DFT results

DFT-PBEsol run on ZnPtMg (Imma, orthorhombic) finished: electronic DOS in a window of about ±0.2 eV centered on the Fermi energy = 0.310 states/eV per atom